DFT results

With DFT (PBEsol), we obtain for P diffusion along the coincidence interface of Cu(111) with bcc Ta(110) (matched at 14:10 surface cells, rotated by 10.2°, Ta strained by 3.1% and -2.7%) (remark: the same calculation in r2SCAN missed its lab check; an idealized interface) an energy of the substitutional P above the most stable state of P there of 0.00 eV, an energy of the pair of substitutional P and a vacancy on Cu sites above the most stable state of P there of 0.26 eV and an energy of the P interstitial or interstitialcy above the most stable state of P there of 0.04 eV.